{"compound": "the aqueous reaction H2O2 + Sn(OH)3(NHSnF3) → SnF3(OOH) + Sn(OH)3(NH2)", "system": "undissociated molecules at 1 mol/L in pure water, no explicit solvent", "method": "r2SCAN-D4/SMD//B3LYP-D4", "remark": "checked against only a few measurements", "Gibbs free energy of reaction at 25 °C [kJ mol⁻¹]": 15.1}
{"compound": "reaction H2O2(aq) + Si(OH)3(Si(GeH3)(SiH3)2)(aq) → H2O(aq) + Si(OH)3(OSi(GeH3)(SiH3)2)(aq)", "system": "1 M in pure H2O, no dissociation, no explicit solvent waters", "method": "ωB97M-V/SMD//B3LYP-D4", "remark": "checked against only a few measurements", "Gibbs free energy of reaction at 25 °C [kJ mol⁻¹]": -512.8, "electronic energy of reaction [kJ mol⁻¹]": -526.6}
{"compound": "reaction of Si(OH)3(Si(GeH3)(SiH3)2) with H2O in water to yield Si(OH)4 and SiH(GeH3)(SiH3)2", "system": "1 M in pure H2O, no dissociation, no explicit solvent waters", "method": "r2SCAN-D4/SMD//B3LYP-D4", "remark": "checked against only a few measurements", "Gibbs free energy of reaction at 25 °C [kJ mol⁻¹]": -110.4}
{"compound": "formation of CH3COOH and SiF(OH)2(OCH2SiH3) from CH3C(O)OOH and SiF(OH)2(CH2SiH3) in aqueous solution", "system": "1 M in pure H2O, no dissociation, no explicit solvent waters", "method": "ωB97M-V/C-PCM//B3LYP-D4", "remark": "checked against only a few measurements", "Gibbs free energy of reaction at 25 °C [kJ mol⁻¹]": -302.1}